Q: What does r2SCAN give for Li-exchanged natrolite (Li₂Al₂Si₃O₁₀·2H₂O)?
A: The mean on site force constant (Li) is 38 N/m, the mean on site force constant (Al) is 488 N/m, the mean on site force constant (H) is 279 N/m, the mean on site force constant (Si) is 785 N/m and the mean on site force constant (O) is 396 N/m.

Q: What does r2SCAN+U give for triclinic CaSc₂MoO₆ in P1, No. 1?
A: The mean on site force constant (Ca) is 155 N/m, the mean on site force constant (Sc) is 248 N/m, the mean on site force constant (Mo) is 406 N/m and the mean on site force constant (O) is 186 N/m.

Q: What does r2SCAN+rVV10 give for orthorhombic Cs₃TaS₄ in Pnma, No. 62?
A: The mean on site force constant (Cs) is 30 N/m, the mean on site force constant (Ta) is 457 N/m and the mean on site force constant (S) is 124 N/m.

Q: What does r2SCAN give for iridarsenite (IrAs₂)?
A: The mean on site force constant (Ir) is 318 N/m and the mean on site force constant (As) is 233 N/m.

Q: What does r2SCAN give for cubic V₄SiSe₄S₄ in F-43m, No. 216?
A: The mean on site force constant (V) is 188 N/m, the mean on site force constant (Si) is 210 N/m, the mean on site force constant (Se) is 133 N/m and the mean on site force constant (S) is 160 N/m.

Task: estimate the r2SCAN result for B-Nb₂O₅ in C2/c, No. 15.
Answer: mean on site force constant (Nb) 496 N/m and mean on site force constant (O) 226 N/m

Task: estimate the r2SCAN result for monoclinic Ba₂Mg₂As₂O in C2/m, No. 12.
Answer: mean on site force constant (Ba) 62 N/m, mean on site force constant (Mg) 123 N/m, mean on site force constant (As) 97 N/m and mean on site force constant (O) 113 N/m

Task: estimate the r2SCAN result for orthorhombic ZrFeSi in Pnma, No. 62.
Answer: mean on site force constant (Zr) 199 N/m, mean on site force constant (Fe) 146 N/m and mean on site force constant (Si) 193 N/m

Q: What does r2SCAN give for MgTa2O6 in P42/mnm?
A: The mean on site force constant (Mg) is 149 N/m, the mean on site force constant (Ta) is 466 N/m and the mean on site force constant (O) is 236 N/m.

Q: What does r2SCAN+U give for monoclinic Co(VO)₂(PO₄)₂ in P2₁/c, No. 14?
A: The mean on site force constant (Co) is 184 N/m, the mean on site force constant (V) is 486 N/m, the mean on site force constant (P) is 973 N/m and the mean on site force constant (O) is 335 N/m.

Q: What does r2SCAN give for cubic Ca₃SbN in Pm-3m, No. 221?
A: The mean on site force constant (Ca) is 90 N/m, the mean on site force constant (Sb) is 71 N/m and the mean on site force constant (N) is 121 N/m.

Q: What does r2SCAN give for PbSeO4 in P21/c?
A: The mean on site force constant (Pb) is 72 N/m, the mean on site force constant (Se) is 904 N/m and the mean on site force constant (O) is 241 N/m.